Simulation summary

Crystal; Space group; Case; Theory; Remark; Result
hafnium oxide (HfO₂); P4₂/nmc; Co substitutional on Hf (Co_Hf), with 25% cobalt; PBEsol+SOC; doubtful: the moment doesn't fit the electron count, so bands are partly filled on this k-mesh; "total magnetic moment per cell 4.873 Bohr magnetons; largest single-site spin moment (m_max) 3.038 Bohr magnetons; maximum on-site orbital magnetic moment (absolute value) 0.045 Bohr magnetons"
MgAgCu₂; I4̄m2; (100) face, film thickness 5.8 Å; DFT-LDA; -; mean density of states in a window of roughly ±0.2 eV centred on E_F 0.348 states/eV per atom